Calculated properties

When the band of the rock of CH3 bonded to Si (mixed with the antisymmetric Si-C stretch of CH3 bonded to Si; the 3rd highest in wavenumber of 3 such; one mode per cell) at the reacting site after the step O-H* + SiMe3(OMe) → O-SiMe2(OMe)* + CH4 on Q³ α-cristobalite SiO<sub>2</sub>(101) surface (4.9 SiOH nm⁻²) (in-plane cell area of 1.6 nm²) is calculated with r2SCAN+rVV10 (remark: the product may have lower forms; less sure, as it couples to atoms that were held), the portion of the band attributable to the stated motion is 55 %.